{"formula": "Ru4Al3", "sg": "R-3", "xc": "DFT (r2SCAN)", "volume per atom [Å³/atom]": 13}
{"formula": "CeYAl2O6", "sg": "R32", "xc": "r2SCAN+U", "remark": "the magnetic order is undecided", "maximum local magnetic moment [Bohr magnetons]": 0.94, "J_s [T]": 0.11, "energetic preference for ferromagnetism over the lowest-lying alternative ordering [meV per magnetic atom]": 0.0}
{"formula": "Zr4C3Bi", "sg": "P63/mmc", "xc": "DFT (r2SCAN)", "rigidity modulus [GPa]": 96, "Young's modulus E [GPa]": 241}
{"formula": "MgTi4C2N3", "sg": "R-3m", "xc": "DFT (r2SCAN)", "calculated band-gap energy [eV]": 0.0}
{"formula": "GaReO5", "sg": "I-4", "xc": "a learned potential, on slabs that it relaxed and DFT didn't", "weighted surface energy ⟨γ⟩ from the Wulff construction (slabs optimised with an ML potential, not with DFT) [J/m²]": 0.38, "relative area of the predominant {hkl} family on the equilibrium crystal shape (ECS), from MLIP-optimized slabs without DFT reoptimization [%]": 69, "flatness of the equilibrium crystal shape from slabs relaxed with a machine-learning potential rather than DFT": 1.35, "Wulff shape elongation (MLIP-relaxed slabs, no DFT relaxation)": 1, "equilibrium morphology sphericity (slabs optimised by ML potential, not by DFT)": 0.90}
{"formula": "LiBeGaAs2", "sg": "P-4m2", "xc": "DFT (r2SCAN)", "calculated band-gap energy [eV]": 1.3}
{"formula": "NbRu2", "sg": "Immm", "xc": "DFT (r2SCAN)", "formation enthalpy [eV/atom]": 0.0}
{"formula": "Hf2Zr5B4N4", "sg": "R3m", "xc": "DFT (r2SCAN)", "remark": "the magnetic order is undecided", "net spin moment [μ_B/atom]": 0.0}